Simulation summary

Q: What does r²SCAN give for the (211) face of CsCl-type cobalt monosilicide?
A: The surface formation energy is 1.28 J/m2.

Q: What does LDA give for the (10-1) surface of GaZr6N3 (space group P21/m)?
A: The surface formation energy is 1.99 J/m2.

Q: What does r²SCAN give for the (201) surface of Ti2ReB2 (space group P4/mbm)?
A: The surface formation energy is 3.39 J/m2.

Task: estimate the r²SCAN result for the (101) face of CaLaMgTaO₆ (space group Pc).
Answer: surface formation energy 1.47 J/m2

Task: estimate the r²SCAN result for the (021) surface of TaPt3 (space group Pmmn).
Answer: surface formation energy 2.21 J/m2

Task: estimate the r²SCAN result for the (101) face of tetragonal silver gallium disulfide.
Answer: surface formation energy 0.47 J/m2

Task: estimate the r²SCAN result for the (01-15) face of Al₂Hf₅N₃ (space group R-3m).
Answer: surface formation energy 1.83 J/m2

Q: What does r2SCAN+rVV10 give for the (0001) face of BiAlTeO₆ (space group P312)?
A: The surface formation energy is 1.01 J/m2.